| compound | space group | case | theory | volume per atom [Å³ per atom] |
|---|---|---|---|---|
| Ba3Mo2Nb2O12 | I4_1/amd, No. 141 | - | r2SCAN meta-GGA | 14 |
| CaCo3O6 | Cmcm, No. 63 | - | r2SCAN meta-GGA | 11 |
| CuO6SbTi2 | P-1, No. 2 | - | r2SCAN+rVV10 | 11 |
| U2Nb | P63/mmc | no spin | r2SCAN meta-GGA | 19 |
| Be3Li4O5 | Imm2, No. 44 | - | r2SCAN meta-GGA | 7 |
| B3N5Sc2 | P2_1, No. 4 | no spin | r2SCAN meta-GGA | 11 |
| FeMn4 | I4/m, No. 87 | - | r2SCAN meta-GGA | 13 |
| Tl2InTaS5 | P-1 | - | r2SCAN meta-GGA | 30 |